{"formula": "ordered Ba0.5Sr0.5O", "sg": "P-6m2", "xc": "HSE06@PBE", "theoretical max. energy gap near E_F [eV]": 4.273, "theoretical gap between the highest occupied and lowest unoccupied levels [eV]": 4.273}
{"formula": "zinc bromide ZnBr2", "sg": "I-42d", "case": "(110) facet, t_film = 8.2 Å", "xc": "r2SCAN", "ionization potential (IP) [eV]": 7.38}
{"formula": "indium selenide In3Se", "sg": "R-3m", "case": "(11-20) facet, t_film = 7.8 Å", "xc": "r2SCAN", "remark": "doubtful", "density of states N(E) averaged over approximately E_F ± 0.2 eV [states/eV per atom]": 0.310}
{"formula": "barium scandium gold sulfide BaScAuS3", "sg": "Cmcm", "case": "(110) facet, t_film = 7.6 Å", "xc": "PBEsol", "average nearest-neighbor distance [Å]": 2.510, "distance between the top and bottom atomic planes of the slab [Å]": 7.011, "minimum distance between any two atoms [Å]": 2.298}
{"formula": "Ti5Fe4Ga", "sg": "P4/mmm", "case": "neutral Ga vacancy, 40-atom cell", "xc": "PBEsol", "density of states N(E) averaged over approximately E_F ± 0.4 eV [states/eV per atom]": 0.639}
{"formula": "lithium manganese titanium selenide Li2Mn2TiSe6", "sg": "P-31m", "xc": "MS1", "magnetic moment per atom [μB per atom]": 0.73}
{"formula": "cobalt gold sulfide Co2AuS4", "sg": "I41/amd", "case": "neutral missing S atom, pure-element reservoirs, 28-atom supercell", "xc": "optB88-vdW", "remark": "doubtful: it includes the strain energy of another functional's geometry", "formation enthalpy [eV]": 2.11}
{"formula": "Ga3AlN2P2", "sg": "Amm2", "case": "neutral antisite Al on the Ga sublattice (site 2 of 2), 32-atom supercell", "xc": "r2SCAN", "mean outward relaxation of the nearest neighbours around the defect [Å]": -0.038, "maximum host-atom displacement Δr_max [Å]": 0.043}
{"formula": "MgZrN2", "sg": "I41/amd", "case": "(101) surface, 4.0 Å film", "xc": "LDA", "surface energy per unit area [J m⁻²]": 1.67}
{"formula": "AuAsTe (001)", "sg": "C2/m", "case": "t_film = 13.1 Å", "xc": "PBEsol", "density of states N(E) averaged over approximately E_F ± 0.2 eV [states/eV per atom]": 0.361}
{"formula": "HfSn3S4Se4", "sg": "P3m1", "case": "neutral missing Sn atom (site 2 of 3), pure-element reservoirs, 36-atom supercell", "xc": "rev-vdW-DF2", "formation enthalpy [eV]": 2.62}
{"formula": "intermetallic Sr2Zn3Al5", "sg": "P-4m2", "case": "neutral antisite Al on the Zn sublattice (4-fold site), 30-atom supercell", "xc": "r2SCAN", "density of states N(E) averaged over approximately E_F ± 0.4 eV [states/eV per atom]": 0.310}
{"formula": "intermetallic Nb8Au (101)", "sg": "I4/mmm", "case": "t_film = 6.4 Å", "xc": "r2SCAN+SOC", "remark": "doubtful: it includes the strain energy of another functional's geometry", "surface energy per unit area [J m⁻²]": 2.51}
{"formula": "Sr2Cu", "sg": "Pnma", "xc": "MACE-MPA-0 (machine-learned potential)", "bulk modulus [GPa]": 16}
{"formula": "zirconium niobium nitride Zr4NbN5", "sg": "R-3m", "case": "neutral missing Zr atom (site 2 of 2), pure-element reservoirs, 30-atom supercell", "xc": "HSE06", "remark": "doubtful: it includes the strain energy of another functional's geometry", "formation enthalpy [eV]": 3.17}
{"formula": "hafnium tantalum carbide Hf5TaC6", "case": "(010)-oriented film, ≈15-Å-thick layer, film plane {110} in the underlying cubic frame", "xc": "PBEsol", "lattice parameter a [Å]": 5.601, "length of lattice vector b [Å]": 5.604, "average nearest-neighbor distance [Å]": 2.222, "thickness t measured between outermost atomic centres [Å]": 12.75}